Calculated properties

## near-interface Si vacancy in SiO₂/Si(111), site with 4 bonded Si neighbours, 4.9 Å into Si from interface 1
HISS results
remark: one site in one model; a nearby site is lower; a lower state of another sort isn't counted; the same calculation in HSE06 missed its lab check
Fermi energy relative to the Si VBM at which charge states +1 and 0 are equally stable: 0.26 eV
Fermi energy relative to the Si VBM at which charge states 0 and -1 are equally stable: 0.97 eV